DFT results

vdW-DF-cx run on cubic SrPtAl (space group No. 198) finished: theoretical Eg = 0.00 eV
GGA-PBEsol run on trigonal Co2PtNi3 (space group No. 156), -2.4% biaxial strain in the (0001) plane finished: magnetic moment = 0.91 μB/atom
PET-OMat-S (machine-learned potential) run on LuCoC2 (space group P4/nmm) finished: Voigt–Reuss–Hill shear modulus = 99.18 GPa, Hill-averaged Young's modulus = 252.5 GPa, elastic constant C11 = 316.5 GPa, elastic constant C12 = 109.4 GPa, elastic constant C13 = 116.2 GPa, elastic constant C33 = 352.8 GPa
HSE run on BaAg2SiO3Se (space group Cmm2), -1% biaxial strain in the (100) plane finished: average volume per atom = 18.1 A^3/atom
r²SCAN run on cubic Pb7SnSe8 (space group No. 225), +1% biaxial strain in the (001) plane, other dimensions held finished: theoretical Eg^dir = 0.281 eV
r²SCAN run on C6H2Cl2O4 (space group P21/c) finished: average electron effective mass = 3.36 m₀
HSE run on tetragonal Pd3Ag2 (space group No. 123), +1% biaxial strain in the (001) plane finished: theoretical Eg = 0.00 eV
HSE run on trigonal Al4NP2As (space group No. 156) finished: theoretical Eg = 0.50 eV
rev-vdW-DF2 run on trigonal V2Sn3S2Se8 (space group No. 156) finished: DOS near EF (about ±0.4 eV) = 0.454 states/eV per atom, spin polarization around the Fermi energy = 67.60 %, maximum local spin moment = 1.334 Bohr magnetons
r2SCAN+rVV10 run on monoclinic Ge2Sb4SeTe7 (space group No. 6), +2.25% shear strain between [010] and [001] finished: theoretical Eg^dir = 0.300 eV
GGA-PBEsol run on tetragonal BaIrPb (space group No. 129), at 4 GPa finished: a-axis length = 4.522 Å, unit-cell edge length c = 7.665 Å, calculated density = 11.37 g/cc, mean distance to the closest neighbouring atom = 2.928 Å
LAK run on cubic Sr2HfSnO6 (space group No. 225), at 10 GPa finished: average electron effective mass = 0.49 m₀